First-principles data

According to PBEsol, Rb2PdF5 in P4/mmm, #123 (+1.2% biaxial strain in the (100) plane) has a density of states within about 0.2 eV of the Fermi level of 0.070 states/eV per atom, an energy relative to the unstrained cell of 1.331 meV/atom and a mean in-plane stress, positive in tension of 0.895 GPa.

According to revTPSS, CsZn4BiAs2 in P4/mmm, #123 (+2% uniaxial strain along [001], other dimensions held) has a density of states within about 0.2 eV of the Fermi level of 0.120 states/eV per atom.

According to r²SCAN+SOC, Hf2GaC in R-3m, #166 (+1.5% uniaxial strain along [11-20]) has a density of states within about 0.2 eV of the Fermi level of 0.267 states/eV per atom and a mean Fermi velocity of 6.610 10⁵ m/s.

At the MS0 level, YAu2Ga3 in P6/mmm, #191 (on the lattice of YRh2Ga3) shows a density of states within about 0.2 eV of the Fermi level of 0.262 states/eV per atom.

At the GW (G₀W₀@PBE) level, B2 RuSi shows a density of states within about 0.2 eV of the Fermi level of 0.147 states/eV per atom.

At the GAM level, SrZrAg2Zn2 in P-3m1 shows a density of states within about 0.2 eV of the Fermi level of 0.725 states/eV per atom.

According to PBEsol+D3(BJ), BaAuIn3 in I4mm, #107 has a density of states within about 0.2 eV of the Fermi level of 0.409 states/eV per atom.

According to r²SCAN+SOC, SrPdAg4 in F-43m has a density of states within about 0.2 eV of the Fermi level of 0.228 states/eV per atom.

At the HSE06 level, Sn3C3Si2 in P3m1, #156 shows a density of states within about 0.2 eV of the Fermi level of 0.157 states/eV per atom.

At the PBEsol level, LaRhBiO6 in P312, #149 shows a density of states within about 0.2 eV of the Fermi level of 0.524 states/eV per atom, a spin polarisation near the Fermi level of -56.20 %, a shear modulus (Hill average) of 46.95 GPa, a Young's modulus (Hill average) of 125.7 GPa, an elastic constant C11 of 219.9 GPa and an elastic constant C12 of 122.3 GPa.

According to r2SCAN, ScTi3N4 in Cmmm, #65 has a density of states within about 0.2 eV of the Fermi level of 0.382 states/eV per atom.

At the optB88-vdW level, Au2Cd3 in P-3m1, #164 shows a density of states within about 0.2 eV of the Fermi level of 0.338 states/eV per atom, a shear modulus (Hill average) of 20.28 GPa, a Young's modulus (Hill average) of 56.24 GPa, an elastic constant C11 of 106.4 GPa, an elastic constant C12 of 72.77 GPa and an elastic constant C13 of 60.47 GPa.